Simulation summary

r2SCAN meta-GGA run on LaNaSe₄ [P4/nbm] finished: r2SCAN Eg w/o SOC = 1.04 eV
r2SCAN+rVV10 run on InAlTe3 [P21/c] finished: conduction-band effective mass = 0.53 m_e
HSE06 hybrid DFT run on SnCeCsSe₃ [P2₁/m] finished: calculated min. direct gap = 1.58 eV
r2SCAN meta-GGA run on GaAu₄Mg₃ [P4/mmm] finished: L* = 94, colour parameter a* = -1, b* (CIELAB color) = 1, CIELAB chroma = 1